Computed values

crystal & space group & case & method & WF [eV] \\
\hline
Hf2C & R-3m & (11-20) surface, 4.9 Å film & WC & 2.93 \\
Zr2TiRh3 & Immm & (001) surface, 21.9 Å film & r2SCAN+SOC & 3.88 \\